DFT results

1. MgZn2S3(010) surface (No. 44), thickness t = 5.8 Å: HSE06+BSE lowest direct exciton binding energy 1.095 eV, excitation energy of the lowest-lying bright excitonic state 2.787 eV